Simulation summary

r2SCAN meta-GGA gives the (0001) surface plane of TaNbAuC in R-3m, #166 an adsorption energy of whole H2O in r2SCAN of -0.31 eV.